First-principles data

With HSEsol, we obtain for a two-dimensional crystal of TiAsI (space group P3m1, no. 156) (number of layers: 1) a calculated band gap of 1.51 eV.
Calculations on ZnTlGaO4 (space group R3m, no. 160) with HSE06@PBE yield a calculated band gap of 1.83 eV.
Calculations on the (100) surface of Ge5Si (space group Imm2, no. 44) (4.0 Å thick hydrogen-passivated film) with PBE0@PBE yield a calculated band gap of 3.31 eV.
Calculations on the (100) surface of TiNbGe2Si2 (space group C2, no. 5) (t_film = 4.3 Å) with revPBE yield a calculated band gap of 0.00 eV.
With PBE, we obtain for a (100) slab of Li2AgCd (~11 Å thick ({110} of the parent cubic lattice), outermost Ag replaced by Mg) a calculated band gap of 0.00 eV.
Calculations on the (11-20) surface of CdZnTe2 (space group R3m) (6.8 Å film) with PBE+D3(BJ) yield a calculated band gap of 1.76 eV.
With PBEsol, we obtain for Ba2CaPbTi4O12 (space group I4mm, no. 107) a calculated band gap of 1.78 eV.
With LDA, we obtain for Zr4PtZn (space group C2/m, no. 12) a calculated band gap of 0.00 eV.